DFT results

| Crystal | Space group | Functional | Remark | Result | measured |
|---|---|---|---|---|---|
| Pm-3m YPt3(111) on Fm-3m LiI(100) | - | r2SCAN+rVV10 | this method failed a lab check: work of separation | work of separation W_sep 0.811 J/m2 | - |
| tetragonal NiF₂(100) on a tetragonal TeO₂(101) substrate | - | r2SCAN+rVV10 with HSE06 band edges | - | valence band step from TeO₂ to NiF₂ -1.16 eV; conduction band step from TeO₂ to NiF₂ 0.699 eV | - |
| NbW₉ (11̄2) | P1̄ | r²SCAN | - | surface energy γ 3.44 J/m2 | - |
| R-3m PtCoO2(01-12) on I-42d AgInS2(101) | - | r2SCAN+rVV10 | this method failed a lab check: work of separation | work of separation W_sep 1.19 J/m2 | - |
| Y₂O₃(110)/RuAl(110) interface | - | r2SCAN+rVV10 with HSE06 band edges | - | Φ_Bn 2.40 eV | - |
| In0.4375Ga0.5625As0.5Sb0.5/AlAs0.125Sb0.875 on InAs(001) | - | HSE06 with spin–orbit coupling | - | conduction band step from In₀.₄₃₇₅Ga₀.₅₆₂₅As₀.₅Sb₀.₅ to AlAs₀.₁₂₅Sb₀.₈₇₅ 0.924 eV; valence band step from AlAs₀.₁₂₅Sb₀.₈₇₅ to In₀.₄₃₇₅Ga₀.₅₆₂₅As₀.₅Sb₀.₅ 0.239 eV; calculated E_g(In₀.₄₃₇₅Ga₀.₅₆₂₅As₀.₅Sb₀.₅) 0.334 eV; calculated E_g(AlAs₀.₁₂₅Sb₀.₈₇₅) 1.50 eV | - |
| hexagonal GaN(101̄0) on a t-HfO₂(101) substrate, coincidence cell 2 | - | r2SCAN+rVV10 with HSE06 band edges | - | valence band step from HfO₂ to GaN 1.93 eV; conduction band step from HfO₂ to GaN -1.18 eV | the interface of GaN with HfO2: valence band offset 0.3 eV (in size), conduction band offset 0.9 eV (HfO2's edge is the higher, PEALD HfO2, XPS) |
| film of cubic TiN(100) on hexagonal Cr₂AlC(101̄0) | - | r2SCAN+rVV10 | - | work of separation W_sep 1.26 J/m2; shortest interfacial contact distance 1.94 angstrom; contact potential -1.63 eV | - |
| film of face-centered cubic Au(100) on monoclinic HfO₂(111̄), coincidence cell 2 | - | r2SCAN+rVV10 | - | shortest interfacial contact distance 2.19 angstrom; interface dipole 0.586 eV | - |
| β-Mg₂Si(110) on a rhombohedral NaScO₂(101̄4) substrate | - | r2SCAN+rVV10 with HSE06 band edges | - | valence band step from NaScO₂ to Mg₂Si 4.11 eV; conduction band step from NaScO₂ to Mg₂Si -1.14 eV | - |
| Li/SiGe(110) | - | r²SCAN | - | interfacial energy σ -1.24 J/m2 | - |
| cubic ZrO₂(110) on a tetragonal GeO₂(110) substrate | - | r2SCAN+rVV10 with HSE06 band edges | - | valence band step from GeO₂ to ZrO₂ 0.645 eV; conduction band step from GeO₂ to ZrO₂ 1.89 eV | - |
| film of cubic AlSb(110) on cubic ScPdSb(110) | - | r2SCAN+rVV10 | - | work of separation W_sep 1.87 J/m2; shortest interfacial contact distance 2.68 angstrom; interface dipole 0.0658 eV | - |
| bilayer with ZrSeS on top of PdS₂ | - | HSE06 with r2SCAN's spin-orbit shift | - | calculated E_g(PdS₂) 2.21 eV; calculated E_g(ZrSeS) 1.38 eV | - |
| Rh(001) on LaPO4(010) (monazite structure) | - | r2SCAN+rVV10 with HSE06 band edges | - | Φ_Bn 4.06 eV | - |
| MnNb₃N₃ | Pm3̄m | r²SCAN | - | bulk modulus B 261 GPa | - |